First-principles data

Task: estimate the TPSS result for tetragonal Mg6InSn (P4/mmm).
Answer: electronic DOS in a window of about ±0.2 eV centered on the Fermi energy 0.438 states/eV per atom

Task: estimate the optB88-vdW result for rhombohedral Ta2TiWC3 (R3m).
Answer: electronic DOS in a window of about ±0.2 eV centered on the Fermi energy 0.501 states/eV per atom